monoclinic ZrO2 [P21/c], nitrogen–nitrogen defect pair (N_O–N_O), charge -1, spin 1/2, on the O site with 4 Zr at a mean 2.21 Å and the O site with 4 Zr at a mean 2.21 Å, about Ci symmetry, nucleus: Zr with 5 O at 2.07 to 2.30 Å and 2 N at 2.12 to 2.26 Å, 2.12 Å from the atom with the most spin, mean of 2 alike
functional: DD-PBE0 on HSE06 geometries
remark: this charge is never the stable one; the sign means little, as η is near 1
C_Q(⁹¹Zr): 31.0 MHz

HfZrO4 [Pc], carbon–fluorine defect pair (C_O–F_O), polar orthorhombic phase, Hf and Zr in alternate (001) planes, charge 0, spin 1/2, on the O site with 1 Hf and 2 Zr at a mean 2.11 Å and the O site with 2 Hf and 2 Zr at a mean 2.19 Å, about C1 symmetry, nucleus: Zr with 6 O at 2.04 to 2.32 Å and 1 C at 2.22 Å, 2.22 Å from the atom with the most spin
functional: PBEsol on HSE06 geometries
remark: this charge is never the stable one
C_Q(⁹¹Zr): -20.7 MHz
atomic spin population (Voronoi partitioning): 0.062 electrons